Simulation summary

Crystal & Theory & Remark & ZPE-uncorrected reaction energy (electronic energies only) [eV] & Reaction free energy ΔG(T = 200 °C, p_i = 1 bar for each gas) [eV] & Reaction free energy ΔG(T = 300 °C, p_i = 1 bar for each gas) [eV] & Reaction free energy ΔG(T = 400 °C, p_i = 1 bar for each gas) [eV] \\
\hline
the reaction Pt(CH3)2(CO)2(g) + 7 H2O2(g) → Pt(s) + 2 CO2(g) + 2 CO(g) + 10 H2O(g) & RPBE//rev-vdW-DF2 & this method missed its lab check, putting depositions too far uphill & -21.10 & -25.02 & -25.80 & -26.55 \\
reaction Ir(CH2CHCH2)(CO)3(g) → Ir(s) + 3/2 C2H2(g) + 3 CO(g) + H2(g) & RPBE//rev-vdW-DF2 & this method missed its lab check, putting depositions too far uphill & 5.03 & 1.54 & 0.92 & 0.29 \\
the reaction WCl5(g) + 5/4 N2H4(g) → W(s) + 5/4 N2(g) + 5 HCl(g) & RPBE//rev-vdW-DF2 & this method missed its lab check, putting depositions too far uphill & 0.03 & -3.06 & -3.58 & -4.10 \\